First-principles data

1. amorphous InGaZnO4 with a low mass density of 5.24 g cm⁻³, In atom (bonded to 6 O; 3.59 Å from the defect) at an O vacancy (charge 0; the missing O was bonded to 2 In and 1 Ga; nearest metals In at 1.7 Å, In at 1.8 Å, Ga at 2.2 Å, Ga at 2.9 Å and In at 3.4 Å): r2SCAN meta-GGA (remark: not checked against measurements; a learned potential made the glass; with the core hole its sign may differ) initial-state In 1s core-level binding energy shift relative to the In average in the defect-free film -0.10 eV, change in the atom's initial-state In 1s binding energy on introducing the defect -0.14 eV
2. amorphous mixed oxide of indium, gallium and zinc in the atomic proportions 5:1:6, In atom (bonded to 5 O and 1 H; to 5 O without the defect; 2.13 Å from the defect) at an O vacancy holding two H (charge 0; as two H on metals; the missing O was bonded to 1 In, 1 Ga and 1 Zn; nearest metals Zn at 1.9 Å, Ga at 1.9 Å, In at 2.3 Å, Zn at 3.4 Å and Zn at 3.5 Å): r2SCAN meta-GGA (remark: not checked against measurements; a learned potential made the glass; with the core hole its sign may differ) initial-state In 1s core-level binding energy shift relative to the In average in the defect-free film -0.15 eV, change in the atom's initial-state In 1s binding energy on introducing the defect -0.18 eV
3. amorphous mixed oxide of indium, gallium and zinc in the atomic proportions 3:1:1, In atom (bonded to 5 O; 3.14 Å from the defect) at interstitial H (charge +1; as a hydroxyl; nearest metals Ga at 2.5 Å, Zn at 2.6 Å, In at 2.7 Å, In at 2.9 Å and In at 3.1 Å): r2SCAN meta-GGA (remark: not checked against measurements; a learned potential made the glass; without the cell's charged background, about 0.2 eV higher per unit of positive charge; with the core hole its sign may differ) initial-state In 1s core-level binding energy shift relative to the In average in the defect-free film -0.26 eV, change in the atom's initial-state In 1s binding energy on introducing the defect 0.12 eV
4. amorphous In2O3, In atom (bonded to 6 O; 3.60 Å from the defect) at interstitial H (charge +1; as a hydroxyl; nearest metals In at 2.6 Å, In at 2.6 Å, In at 2.8 Å, In at 2.8 Å and In at 3.5 Å): r2SCAN meta-GGA (remark: not checked against measurements; a learned potential made the glass; without the cell's charged background, about 0.2 eV higher per unit of positive charge; with the core hole its sign may differ) initial-state In 1s core-level binding energy shift relative to the In average in the defect-free film -0.20 eV, change in the atom's initial-state In 1s binding energy on introducing the defect 0.00 eV
5. amorphous In-Ga-O with In:Ga = 3:1, In atom (bonded to 6 O; 3.68 Å from the defect) at an O vacancy (charge 0; the missing O was bonded to 2 In and 1 Ga; nearest metals Ga at 1.6 Å, In at 2.0 Å, In at 2.6 Å, In at 2.9 Å and In at 3.7 Å): r2SCAN meta-GGA (remark: not checked against measurements; a learned potential made the glass; with the core hole its sign may differ) initial-state In 1s core-level binding energy shift relative to the In average in the defect-free film -0.06 eV, change in the atom's initial-state In 1s binding energy on introducing the defect 0.06 eV
6. amorphous In-Ga-Zn oxide (In:Ga:Zn = 4:2:3), In atom (bonded to 4 O; to 5 O without the defect; 2.03 Å from the defect) at an O vacancy holding one H (charge -1; as H on metal; the missing O was bonded to 1 In, 1 Ga and 2 Zn; nearest metals Zn at 1.6 Å, In at 2.0 Å, In at 2.2 Å, Zn at 2.3 Å and Ga at 3.0 Å): r2SCAN meta-GGA (remark: not checked against measurements; a learned potential made the glass; it may ionize in a larger cell; metals trap two of the electrons, and in HSE06 such forms are almost never as stable as charge +1; without the cell's charged background, about 0.2 eV higher per unit of positive charge; with the core hole its sign may differ) initial-state In 1s core-level binding energy shift relative to the In average in the defect-free film 0.27 eV, change in the atom's initial-state In 1s binding energy on introducing the defect 0.37 eV
7. amorphous mixed oxide of indium, gallium and zinc in the atomic proportions 1:1:2, In atom (bonded to 6 O; 2.85 Å from the defect) at interstitial H (charge -1; as a hydroxyl; nearest metals Zn at 2.6 Å, Zn at 2.6 Å, Ga at 2.6 Å, Ga at 2.6 Å and In at 2.9 Å): r2SCAN meta-GGA (remark: not checked against measurements; a learned potential made the glass; metals trap two of the electrons, and in HSE06 such forms are almost never as stable as charge +1; includes a lasting rearrangement of the glass; without the cell's charged background, about 0.2 eV higher per unit of positive charge; with the core hole its sign may differ) initial-state In 1s core-level binding energy shift relative to the In average in the defect-free film 0.02 eV, change in the atom's initial-state In 1s binding energy on introducing the defect -0.11 eV
8. amorphous mixed oxide of indium, gallium and zinc in the atomic proportions 2:2:1, In atom (bonded to 6 O; to 5 O without the defect; 2.81 Å from the defect) at interstitial H (charge -1; as a hydroxyl; nearest metals In at 2.6 Å, In at 2.6 Å, In at 2.7 Å, Ga at 2.8 Å and In at 2.8 Å): r2SCAN meta-GGA (remark: not checked against measurements; a learned potential made the glass; it may ionize in a larger cell; metals trap two of the electrons, and in HSE06 such forms are almost never as stable as charge +1; without the cell's charged background, about 0.2 eV higher per unit of positive charge; with the core hole its sign may differ) initial-state In 1s core-level binding energy shift relative to the In average in the defect-free film -0.35 eV, change in the atom's initial-state In 1s binding energy on introducing the defect 0.19 eV
9. amorphous mixed oxide of indium, gallium and zinc in the atomic proportions 2:1:1, In atom (bonded to 5 O; 3.73 Å from the defect) at an O vacancy (charge 0; the missing O was bonded to 1 In and 2 Ga; nearest metals Ga at 1.6 Å, Ga at 1.6 Å, In at 2.1 Å, Zn at 3.2 Å and In at 3.2 Å): r2SCAN meta-GGA (remark: not checked against measurements; a learned potential made the glass; with the core hole its sign may differ) initial-state In 1s core-level binding energy shift relative to the In average in the defect-free film 0.10 eV, change in the atom's initial-state In 1s binding energy on introducing the defect -0.13 eV
10. amorphous In-Zn-O with In:Zn = 1:2, In atom (bonded to 5 O; 3.11 Å from the defect) at an O vacancy (charge 0; the missing O was bonded to 3 In and 1 Zn; nearest metals In at 1.2 Å, Zn at 2.1 Å, In at 2.3 Å, In at 3.1 Å and In at 3.2 Å): r2SCAN meta-GGA (remark: not checked against measurements; a learned potential made the glass; the structure isn't a minimum in HSE06; with the core hole its sign may differ) initial-state In 1s core-level binding energy shift relative to the In average in the defect-free film 0.10 eV, change in the atom's initial-state In 1s binding energy on introducing the defect 0.10 eV
11. amorphous mixed oxide of indium, gallium and zinc in the atomic proportions 1:3:2, In atom (bonded to 5 O; 2.92 Å from the defect) at an O vacancy (charge +2; the missing O was bonded to 1 In, 1 Ga and 1 Zn; nearest metals Zn at 2.4 Å, In at 2.9 Å, Ga at 3.2 Å, Ga at 3.3 Å and Ga at 3.4 Å): r2SCAN meta-GGA (remark: not checked against measurements; a learned potential made the glass; without the cell's charged background, about 0.2 eV higher per unit of positive charge; with the core hole its sign may differ) initial-state In 1s core-level binding energy shift relative to the In average in the defect-free film 0.04 eV, change in the atom's initial-state In 1s binding energy on introducing the defect 0.27 eV
12. amorphous mixed oxide of indium, gallium and zinc in the atomic proportions 3:1:2, In atom (bonded to 5 O and 1 H; to 5 O without the defect; 1.90 Å from the defect) at interstitial H (charge -1; as H on metal; nearest metals Zn at 1.8 Å, In at 1.9 Å, In at 2.8 Å, Zn at 3.1 Å and Ga at 3.3 Å): r2SCAN meta-GGA (remark: not checked against measurements; a learned potential made the glass; usually not the lowest form at this charge; without the cell's charged background, about 0.2 eV higher per unit of positive charge; with the core hole its sign may differ) initial-state In 1s core-level binding energy shift relative to the In average in the defect-free film -0.22 eV, change in the atom's initial-state In 1s binding energy on introducing the defect -0.47 eV
13. amorphous mixed oxide of indium, gallium and zinc in the atomic proportions 10:1:1, In atom (bonded to 5 O and 1 H; to 6 O without the defect; 2.08 Å from the defect) at an O vacancy holding one H (charge +1; as H on metal; the missing O was bonded to 4 In; nearest metals In at 2.0 Å, In at 2.3 Å, In at 2.6 Å, In at 2.7 Å and Ga at 3.4 Å): r2SCAN meta-GGA (remark: not checked against measurements; a learned potential made the glass; without the cell's charged background, about 0.2 eV higher per unit of positive charge; with the core hole its sign may differ) initial-state In 1s core-level binding energy shift relative to the In average in the defect-free film 0.11 eV, change in the atom's initial-state In 1s binding energy on introducing the defect 0.36 eV
14. amorphous mixed oxide of indium, gallium and zinc in the atomic proportions 4:1:1, In atom (bonded to 5 O; 2.76 Å from the defect) at interstitial H (charge +1; as a hydroxyl; nearest metals In at 2.3 Å, In at 2.6 Å, Zn at 2.6 Å, In at 2.6 Å and In at 2.8 Å): r2SCAN meta-GGA (remark: not checked against measurements; a learned potential made the glass; without the cell's charged background, about 0.2 eV higher per unit of positive charge; with the core hole its sign may differ) initial-state In 1s core-level binding energy shift relative to the In average in the defect-free film -0.15 eV, change in the atom's initial-state In 1s binding energy on introducing the defect 0.12 eV
15. amorphous mixed oxide of indium, gallium and zinc in the atomic proportions 5:1:3, In atom (bonded to 5 O and 1 H; to 5 O without the defect; 1.91 Å from the defect) at interstitial H (charge -1; as H on metal; nearest metals In at 1.9 Å, In at 1.9 Å, In at 2.5 Å, In at 2.8 Å and Zn at 3.3 Å): r2SCAN meta-GGA (remark: not checked against measurements; a learned potential made the glass; usually not the lowest form at this charge; without the cell's charged background, about 0.2 eV higher per unit of positive charge; with the core hole its sign may differ) initial-state In 1s core-level binding energy shift relative to the In average in the defect-free film -0.46 eV, change in the atom's initial-state In 1s binding energy on introducing the defect -0.22 eV
16. amorphous In-Zn oxide (In:Zn = 1:3), In atom (bonded to 5 O; 3.42 Å from the defect) at interstitial H (charge -1; as H on metal; nearest metals Zn at 1.6 Å, Zn at 1.8 Å, Zn at 1.8 Å, Zn at 2.5 Å and Zn at 3.3 Å): r2SCAN meta-GGA (remark: not checked against measurements; a learned potential made the glass; usually not the lowest form at this charge; without the cell's charged background, about 0.2 eV higher per unit of positive charge; with the core hole its sign may differ) initial-state In 1s core-level binding energy shift relative to the In average in the defect-free film -0.03 eV, change in the atom's initial-state In 1s binding energy on introducing the defect -0.12 eV